Crystal	Space group	Functional	Magnetic moment [μB per atom]
LaPtInSn2	P4/nmm	PBEsol	0.00
CaMgAg2	Fm-3m	r2SCAN	0.00
Ir2GeTe	P3m1	r2SCAN	0.00
SrAuSn3	I4mm	PBE	0.00
TlSn2Br5	I4/mcm	r2SCAN+rVV10	0.00
Li2Cu2SiS4	Pnma	r2SCAN+rVV10	0.00
LaB6	Pm-3m	PBE	0.00
LaOsSi	P4/nmm	r2SCAN	0.00